{"formula": "VPdPt₄", "sg": "C2/m, #12", "xc": "r²SCAN", "cell volume per atom [Å^3/atom]": 14.8}
{"formula": "Zr2Ti2Ag", "sg": "Cmmm", "case": "1 + 1 superlattice", "xc": "r²SCAN", "cell volume per atom [Å^3/atom]": 19.6}
{"formula": "CoAlSi", "sg": "P4/nmm, #129", "xc": "SOGGA11", "cell volume per atom [Å^3/atom]": 13.8}
{"formula": "FeCo₃Al₂", "sg": "P4/mmm, #123", "xc": "PET-OMat-S (machine-learned potential)", "cell volume per atom [Å^3/atom]": 11.6}